Computed values

1. acetic acid adsorbed on a free monolayer of WSe2, associative (non-dissociative) adsorption at 0.66 nm⁻²: r2SCAN+rVV10 shortest nonbonded H···Se distance between adsorbate H and surface Se 3.07 Å, largest adsorption-induced change in C-O bond length 0.003 Å, largest adsorption-induced change in C-H bond length 0.001 Å, largest adsorption-induced change in O-H bond length 0.001 Å
2. low-density non-crystalline InGaZnO4 (mass density 5.24 g/cm³), Zn atom (bonded to 4 O; 2.82 Å from the defect) at interstitial H (charge -1; as a hydroxyl; nearest metals In at 2.4 Å, In at 2.5 Å, Zn at 2.6 Å, Zn at 2.8 Å and Ga at 3.1 Å): r²SCAN (remark: such values missed their lab check; a learned potential made the glass; metals trap two of the electrons, and in HSE06 such forms are almost never as stable as charge +1; includes a lasting rearrangement of the glass) electric quadrupole interaction constant C_Q(⁶⁷Zn) 19.3 MHz, asymmetry parameter of the nuclear quadrupole interaction 0.47
3. intermediate of the gas-phase ligand exchange Ru(C2H5)Cp(CO)2 + Al(CH3)3 → Ru(CH3)Cp(CO)2 + Al(C2H5)(CH3)2, singlet, with both the reactant and the product bonds: ωB97X-D3(BJ) r_Al–C (bond formed during the reaction) 2.30 Å, MBO of the Al–C bond that forms in the reaction 0.32
4. wurtzite ZnO (space group P63mc), Co migration by the interstitial mechanism, path: the lowest for long-range travel within one plane, charge +2: DD-r2SCAN (remark: a rival form or path lies close; the supercell may bias an open shell's anisotropy; not checked against measurements) minimum eigenvalue of ΔP_ij = P_ij(saddle) − ⟨P_ij(ground state)⟩, averaged over orientations, P being the elastic dipole tensor (positive for expansion) 4.3 eV, middle eigenvalue of ΔP = P_saddle − ⟨P_ground state⟩, with ⟨ ⟩ the average over orientations (positive for lattice expansion) 6.6 eV, ΔP_max, largest principal elastic dipole of the transition state after subtracting the orientation-averaged ground-state dipole (positive for dilatation of the crystal) 10.6 eV
5. bare (110) face of tungsten, tricarbonyl(trimethylenemethane)ruthenium adsorbed on a full inhibitor layer of 3-hexyne (bound by hexyne → C6H9* + ½ H2; 3.4 per nm²), less one molecule per cell,, surface cell area 1.48 nm², p = 10 Pa: transition-state theory on r2SCAN+rVV10 (remark: not checked against measurements; with estimated vibrations) log10 of the equilibrium fractional coverage by the intact molecule at 250 °C, ignoring reactions -3.7
6. free-standing HfO2 slab (parent phase: monoclinic P21/c, orientation: (001), cation layers: 6), pristine surfaces, 2D lattice optimized, areas of the initial as-cut cell: one-shot HSE06 on r2SCAN+rVV10 orbitals and geometries (remark: not checked against measurements; the k-mesh can miss a band edge) depth of the bulk conduction band minimum below the mean vacuum level of the two faces 3.03 eV
7. beta-Si3N4, As at the N position (As_{N}), charge -3, spin 1/2, on the N site with 3 Si at a mean 1.74 Å, about C1 symmetry, nucleus: Si with 3 N at 1.86 to 1.88 Å, 2.67 Å from the atom with the most spin: DD-PBE0 on HSE06 geometries (remark: this charge is never the stable one) atomic spin population (Voronoi partitioning) 0.115 electrons
8. CoSi2, close-packed A-step edge (square microfacet) on the (111) face, CaF2 structure, single-trilayer step on unreconstructed (112) vicinal, complete Si/Co/Si terraces of width 8.7 Å, minimum-energy PBEsol edge termination at the center of the chemical potential window, 5-coordinate Si as its least coordinated site, 1 additional Si per edge repeat compared with bulk plus terraces: GGA-PBEsol (remark: the same calculation in r2SCAN+rVV10 missed its lab check) step-edge formation energy per repeat (Δμ at the centre of the window between the elemental limits) 832 meV, E_step per unit length (μ midway between the pure-element limits) 221.4 meV/Å, cobalt-rich step-edge formation energy per repeat (μ_Co at its pure-element value) 1270 meV, silicon-rich step-edge formation energy per repeat (μ_Si at its pure-element value) 394 meV
9. C DB backed by three Si atoms near the 4H-SiC(11-20)/SiO2 interface, 0.9 Å from interface 2, 4H-SiC side: HSE (remark: one site in one model; this method failed its lab check) (0/-1) charge transition level above the VBM of 4H-SiC 1.94 eV, E_CBM − ε(0/-1) in 4H-SiC 1.20 eV, E_t − E_v (0/-1), a-SiO2 4.05 eV, thermodynamic transition level (0/-1), energy below the conduction band minimum of amorphous SiO2 3.42 eV
10. AlH2(CH3) adsorbed on Al/Co-terminated CoAl(110): rev-vdW-DF2 (remark: this method missed its lab check on binding energies) harmonic free energy of adsorption at 10 Pa and 200 °C -2.49 eV, harmonic free energy of adsorption at 10 Pa and 300 °C -2.25 eV, harmonic free energy of adsorption at 10 Pa and 400 °C -2.01 eV
11. a shorted capacitor of wurtzite Al0.67Sc0.33N (0001) between Al-ended IrAl(001) electrodes, 8 cation planes thick, ordered alloy with zigzag chains of the rarer cation, CsCl-type IrAl strained to fit the film, abrupt single-domain model: HSE06 band edges on the r2SCAN+rVV10 line-up (remark: this method missed its lab check; the electrode is strained by up to 5.7%) n-type Schottky barrier with polarisation pointing away from the interface 0.69 eV, electron SBH at the interface on the head side of the polarization vector 1.93 eV, p-type Schottky barrier with polarisation pointing away from the interface 3.66 eV, hole SBH at the interface on the head side of the polarization vector 2.42 eV
12. gaseous PMe2(NHtBu), name: (tert-butylamino)dimethylphosphine: binary-encounter-Bethe (BEB) theory on Hartree-Fock orbitals with an ωB97M-V threshold (remark: not checked against measurements) electron-impact ionisation rate coefficient for Maxwellian electrons at kT = 2 eV 6.4e-16 m³/s, electron-impact ionisation rate coefficient for Maxwellian electrons at kT = 3 eV 4.6e-15 m³/s, electron-impact ionisation rate coefficient for Maxwellian electrons at kT = 5 eV 2.8e-14 m³/s, electron-impact ionisation rate coefficient for Maxwellian electrons at kT = 10 eV 1.5e-13 m³/s